Calculated properties

Q: What does optB88-vdW//rev-vdW-DF2 give for surface Ni(CO)4 splitting into Ni(CO)3 and CO, all adsorbed, on Al/Ni-terminated NiAl(110) precovered with 3.2 CH3 per nm² (cell cross-section 0.94 nm^2) (remark: the same calculation in rev-vdW-DF2 missed its lab check on clean surfaces' barriers; the clean surface was searched harder than the layer; the clean surface's value is doubtful)?
A: The energy of the transition state less that on the clean surface, both relative to the gas is -0.08 eV.

Q: What does PBEsol give for an isolated Ge adatom on Rh(110) (remark: the same calculation in r2SCAN+rVV10 missed its lab check on barriers)?
A: The hopping diffusion barrier in the easiest direction is 0.361 eV, the hopping diffusion barrier in the second easiest direction is 1.267 eV and the barrier for exchange with a surface atom is 0.916 eV.

Q: What does r2SCAN+rVV10 give for a free-standing ZrO2 slab (parent phase: polar orthorhombic Pca21, orientation: (101), cation layers: 12) (c as the polar axis, unpassivated, surface polarity assigned as cleaved) (remark: not checked against measurements; the film left that phase as it relaxed, and what it became depends on the search; the k-mesh can miss a band edge)?
A: The ionisation energy (polarization's positive face) is 5.78 eV, the ionisation energy (polarization's negative face) is 5.77 eV, the electron affinity (polarization's positive face) is 1.83 eV and the electron affinity (polarization's negative face) is 1.82 eV.

Task: estimate the PBEsol + non-self-consistent spin-orbit coupling on rescaled r2SCAN geometries result for a self-supporting film (orientation (100), thickness 0.67 nm) of tetragonal NbP (I41md, #109) (slab of 4 atomic layers, ordered O adlayer (2.6 atoms/nm²) on the top surface, 300 K, transport along [010]) (remark: not checked against measurements; functionals differ widely on its moments).
Answer: ballistic conductance per width (Fermi level shifted by -0.2 eV) 3.32 G₀/nm, ballistic conductance per width (Fermi level shifted by -0.1 eV) 2.67 G₀/nm, ballistic conductance per width (Fermi level shifted by +0.1 eV) 2.86 G₀/nm and ballistic conductance per width (Fermi level shifted by +0.2 eV) 3.13 G₀/nm

Q: What does HSE06 give for a defect pair of a Mg-on-Si substitution and a Si antisite on the C site (Mg_Si–Si_C) in 4H-CSi (4H polytype, charge -1, spin 1/2, on the quasi-cubic site of C and the quasi-cubic site of Si, about C3v symmetry, nucleus: Mg with 4 C at 2.03 to 2.41 Å and 4 Si at 2.40 to 2.64 Å, part of the defect, 2.4 Å from the atom with the most spin)?
A: The quadrupole coupling eQVzz/h of ²⁵Mg is 20.5 MHz, the field-gradient asymmetry η is 0.00, the net spin on the atom (in its Voronoi cell) is 0.082 electrons, the net s spin on the atom (in its PAW sphere) is -0.001 electrons, the net p spin on the atom (in its PAW sphere) is 0.013 electrons and the net d spin on the atom (in its PAW sphere) is 0.012 electrons.

Q: What does r2SCAN give for heavily Pb-doped 4H-SiC (P6_3mc) with 2.78% substitution on the C sublattice (1.3×10²¹ cm⁻³) (dopants neutral and periodically arranged, hexagonal-site dopant beside 4 Si, cell fixed at undoped r2SCAN, Wyckoff site symmetry 3m) (remark: not checked against measurements; another form is close in energy, and other methods may prefer it)?
A: The mean nearest-neighbor distance of Pb is 2.291 Å, the shortest nearest-neighbor distance of Pb is 2.287 Å, the longest nearest-neighbor distance of Pb is 2.302 Å, the displacement of Pb from the lattice site is 0.03 Å, the mean nearest-neighbor distance of the replaced atom in the undoped host is 1.886 Å and the mean linear lattice strain if the cell were freed is 1.156 %.

Q: What does r2SCAN give for Ga in bcc Mo at the Σ = 3 symmetric tilt boundary, GB plane (112), rotation axis [1-10] (one solute per 0.73 nm² of boundary area) (remark: not checked against measurements)?
A: The free-surface segregation energy from a substitutional site in bulk Mo (negative if bound) (solute at its most stable site on either fracture surface) is -1.40 eV.

Q: What does PBEsol ΔSCF on HSE06 geometries give for a Si atom (bonded to 4 O at 1.58 to 1.67 Å; 2.8 Å from the defect's centre; 1.8 Å into the amorphous SiO2 from the interface) at an N vacancy with added 2 H (charge +3; 0.3 Å into the amorphous SiO2 from the interface) in a stack of SiO2 on (1-100)-oriented GaN (remark: atoms' shifts narrowly missed their lab check; one small model of the interface; atoms move off their sites; the passivant doesn't stay bonded at the defect; a lower structure may be missing; the frozen core made Si's shifts 12% too large in test molecules)?
A: The core-level Si 2p binding-energy shift (relative to the mean line inside the amorphous SiO2 without the defect) is 0.95 eV, the initial-state part of the Si 2p shift (relative to the mean line inside the amorphous SiO2 without the defect) is 1.39 eV and the final-state (screening) part of the Si 2p shift (relative to the mean line inside the amorphous SiO2 without the defect) is -0.44 eV.

Task: estimate the r2SCAN+rVV10 result for the reaction Si-H* + Zr(NEtMe)4 → Si-Zr(NEtMe)3* + HNEtMe (ligand exchange on a hydrogen-ended surface) on dimerized silicon (100)-(2×1) with one Si–H bond per dimer atom (slab area 1.18 nm² per cell) (remark: crowded by its periodic images; the saddle covers only part of the step).
Answer: zero-point correction to the activation barrier (from the adsorbed state) -0.04 eV and zero-point correction to the transition-state energy (relative to the separated reactants) -0.04 eV

Q: What does PBEsol on HSE06 geometries give for a defect pair of a Hf-on-Al substitution and a N-on-O substitution (Hf_Al–N_O) in alpha-Al2O3 (charge +1, spin 1/2, about C1 symmetry, nucleus: O with 4 Al at 1.87 to 2.01 Å, 2.73 Å from the atom with the most spin)?
A: The isotropic ¹⁷O hyperfine coupling a is -3.08 MHz, the axial ¹⁷O hyperfine coupling b (A∥ = a + 2b) is -4.78 MHz, the quadrupole coupling eQVzz/h of ¹⁷O is 2.02 MHz and the net spin on the atom (in its Voronoi cell) is 0.028 electrons.

Task: estimate the r2SCAN with semicore states result for an O atom (bonded to 3 Ga at 1.87 to 1.89 Å) in non-crystalline Ga-Zn oxide of metal composition Ga:Zn = 5:1 (quenched sample no. 5, free of defects) (remark: such values missed their lab check; a learned potential made the glass).
Answer: quadrupole coupling C_Q of ¹⁷O 5.87 MHz

Task: estimate the rev-vdW-DF2 result for an OH overlayer on the Al/Cu-terminated θ-CuAl2(101) surface (cell cross-section 1.41 nm^2) (remark: not checked against measurements; the surface itself rearranges; at best metastable in rev-vdW-DF2; lies above a mixture of thinner and denser layers in rev-vdW-DF2; may be far too high, as forms that rebuild the surface were set aside).
Answer: mean formation energy per adsorbate (10.7 per nm², against H2O(g) and H2(g)) -1.26 eV and mean formation energy per adsorbate (11.4 per nm², against H2O(g) and H2(g)) -1.24 eV

Q: What does r2SCAN with semicore states give for an O atom (bonded to 3 Ga at 1.82 to 1.93 Å) in non-crystalline In-Ga oxide of metal composition In:Ga = 1:5 (quenched sample no. 6, free of defects) (remark: such values missed their lab check; a learned potential made the glass)?
A: The quadrupole coupling C_Q of ¹⁷O is 6.33 MHz.

Task: estimate the transition-state theory on HSE06-D3(BJ)//r2SCAN+rVV10 with a ωB97M-V cluster correction result for the reaction O-SiH2(NHtBu)* + N2O → O-SiH(NHtBu)(OH)* + N2 (oxidant's insertion; following O-H* + SiH2(NHtBu)2 → O-SiH2(NHtBu)* + tBuNH2; the grafted Si is bonded to one O of the surface) on hydroxylated α-cristobalite SiO2(101) (single silanols, 4.9 OH/nm²) (slab area 1.63 nm² per cell) (remark: not checked against measurements; a lower path may exist).
Answer: log10 of the rate constant of crossing the barrier in s⁻¹ (from the adsorbed state, 300 °C) -4.7 and log10 of the rate constant of crossing the barrier in s⁻¹ (from the adsorbed state, 400 °C) -2.0

Q: What does HSE06 give for Sc on Hf's site next to Ta on Hf's site in monoclinic HfO2 (P21/c) (in its lowest form at each charge) (remark: not checked against measurements)?
A: The change in formation energy at a hydrostatic volume change of -1.5% (charge 0) is -75 meV, the change in formation energy at a hydrostatic volume change of +1.5% (charge 0) is 73 meV, the change in formation energy at -2% biaxial strain in the (001) plane (charge 0) is -158 meV, the change in formation energy at +2% biaxial strain in the (001) plane (charge 0) is 118 meV, the change in formation energy at -1% strain under uniaxial stress along [100] (charge 0) is -20 meV and the change in formation energy at +1% strain under uniaxial stress along [100] (charge 0) is 20 meV.

Task: estimate the r2SCAN-D4/SMD//B3LYP-D4 result for the combined attack of HF and H3O⁺ on a Sn(OH)F2-OSn(OH)3 cluster representing SnO2 with Sn–O bond rupture in aqueous medium (microsolvated by 3 additional H2O, c(preassociated etchant) = 1 mol/L, entering ligand first adds to the metal center) (remark: this method missed its lab check; the metal has fewer neighbors than in many solids, so may react far more easily than its film; the metal may hold too few waters; ωB97M-V's barriers on metals are below measured ones; forms with a further bridge, which can be much lower, were left out).
Answer: Gibbs energy barrier at 25 °C (largest rise from the reactants or any minimum reached first) 68.8 kJ/mol and log10 of the Eyring rate per bond in s⁻¹ (25 °C, 1 mol/L of preassociated etchant) 0.7